* HfO₂ layer on the (001) surface of silicon, Si atom (bonded to 2 O at 1.63 to 1.64 Å and 2 Si at 2.33 Å; bonded to the added O; 0.6 Å into the Si from the interface) at a Si dangling bond (backed by two Si and one O) with added OH (charge 0; 0.4 Å into the amorphous HfO2 from the interface) in a stack: HSE06 ΔSCF (remark: atoms' shifts narrowly missed their lab check; one small model of the interface; the frozen core made Si's shifts 12% too large in test molecules) Si 2p core-level binding-energy shift ΔE_B from the average peak position inside the pristine silicon 1.29 eV